{"formula": "gallium copper silver oxide (Ga2CuAgO4)", "sg": "P-6m2, no. 187", "xc": "WC", "remark": "doubtful", "orientationally averaged effective hole mass (harmonic average) [m0]": 4.996}
{"formula": "In4Ga2Se5S", "sg": "P3m1, no. 156", "xc": "vdW-DF", "orientationally averaged effective hole mass (harmonic average) [m0]": 0.266}